Al₇AuCd₁₆Ag₈O₃₂ (C2, #5) was studied in DFT-HSE06, where its computed electronic band gap equals 1.0 eV.

Within r²SCANh, Cu₁₆SrBa₇O₁₆ (I-42m, #121) is found to have a heat of formation of -1.5 eV atom⁻¹.

Within DFT-r2SCAN, ThCr2Si2-type Rh₂BaAs₂ (I4/mmm, #139) is found to have an average volume per atom of 21 Å³ per atom.

Within r²SCAN+rVV10, the (101) surface of Sc2SiP (Cmcm) is found to have a surface energy of 1.2 J/m².

Within DFT-r2SCAN, SnIn₄S₄ (Pa-3, #205) (remark: no self-trapped carrier was found) is found to have a self-trapping energy EST of a hole of 0.00 eV.

Co3Be5 (Im-3m) was studied in DFT-r2SCAN, where its heat of formation equals -0.2 eV atom⁻¹.

L12 NiFe₃ was studied in DFT-r2SCAN, where its net spin moment equals 2.3 μB/atom.

Within DFT-r2SCAN, Ta₄C₃ (R3m, #160) is found to have a density ρ of 14.67 g cm⁻³, a ΔE vs. competing phases of 59 meV atom⁻¹, a cohesive energy of the solid of 8.42 eV atom⁻¹ and a density of states at the Fermi level of 0.19 per eV per atom.

The (311) surface of PaHfTc2 (Fm-3m) was studied in r²SCAN+rVV10, where its surface energy equals 2.2 J/m².

Sn₂BeMgAs₄ (I-4, #82) was studied in DFT-r2SCAN, where its shear modulus equals 33 GPa and its Young modulus equals 84 GPa.

Ce2FeIr3 (R-3m) was studied in DFT-r2SCAN, where its site magnetic moment (max.) equals 2.95 μB, its magnetization equals 0.22 T and its abs(P(EF)) equals 12 %.

Within r²SCAN, against HSE06's band edges, a Fe interstitial in ordered inverse spinel zinc orthotitanate is found to have a deepest defect energy level (above the VBM or below the CBM, whichever is closer) of 1.52 eV.